Computed values

When P substituting for O in tetragonal osmium(IV) oxide (OsO₂) (space group P4₂/mnm) (1 out of 16) is calculated with PBEsol, the near-Fermi-level density of states (DOS, window half-width ≈ 0.4 eV) is 0.540 states/eV per atom. When the (112̄0) wurtzite cadmium(II) selenide surface (6.4 Å thin film) is calculated with PBE, the electron affinity (EA) is 4.1 eV. Experiment gives CdSe (hexagonal, P63mc) an electron affinity of 4.95 eV. We ran PET-OMat-S (machine-learned potential) on Sn substituting for Sb (next to 4 Al) in monoclinic GaAl₃PSb₂As (space group Pm) (1 out of 8) and found that its energy of substitution is 1.0 eV. We ran r2SCAN on the (001) surface of Ge (space group P43212) (8.8 Å film, hydrogen-capped) (remark: doubtful: it includes the strain energy of another functional's geometry) and found that its surface energy γ relative to the bulk crystal and gas-phase H₂ is 0.442 J/m^2. When the (010) surface of Ta2O5 (space group Pmmn) (19.7 Å film) is calculated with revPBE, the VBM depth below vacuum is 5.2 eV. We ran HSE06 on the (101̄0) wurtzite aluminium arsenide surface (space group P6₃mc) (3.5 Å thin film) and found that its calculated Eg is 3.3 eV. In experiments on bulk AlAs (zincblende, F-43m), the band gap is 2.15 eV (300 K, indirect). When the (100) tetragonal Pb₅S₄Se surface (space group I4/mmm) (8.3 Å thin film) is calculated with LDA, the electron affinity (EA) is 3.7 eV. We ran PW91 on orthorhombic titanium tantalum niobium silicide (Ti₆TaNbSi₈) (space group Cmmm) (remark: doubtful: it includes the strain energy of another functional's geometry) and found that its enthalpy of formation is -0.4 eV/atom. We ran PBE on a neutral vacant C site (site 2 of 5) in trigonal Ti₂Si₃C₅ (space group P3m1) (30-site supercell, all Δμ = 0 relative to the elemental phases) and found that its E_f is 2.5 eV. When La substituting for Ba in PbCl2-type barium dichloride (12.5% La doping) is calculated with r2SCAN, the net magnetic moment of the simulation cell (spin only) is 1.002 μ_B and the maximum atom-resolved spin moment is 0.392 μ_B. When MgCd2TeS2 (space group Cc) is calculated with PBE+D3(BJ), the CBM effective mass is 0.14 m0. When Hg substituting for Al (site 1 of 2) in InGa3Al2N6 (space group P3m1) (1 in 6) is calculated with PBEsol (remark: doubtful: the moment doesn't fit the electron count, so bands are partly filled on this k-mesh), the net magnetic moment of the simulation cell (spin only) is 0.752 μ_B and the maximum atom-resolved spin moment is 0.089 μ_B.